crystal; functional; remark; minimum adatom–Ta distance in the ground-state adsorption geometry [Å]; perpendicular height over the clean surface's highest atom, in the most favorable site [Å]; Bader charge at the preferred adsorption site [e]; absolute value of the Hirshfeld-projected spin moment on the adatom, most stable site [μ_B]
isolated Mo adatom on Ta(110) whose top layer contains Mg at a fraction of 1/4; r²SCAN+rVV10; "the adatom is metastable, as it's lower once it enters or rearranges the surface; the added element's arrangement is assumed"; 2.50; 1.14; -0.78; 0.00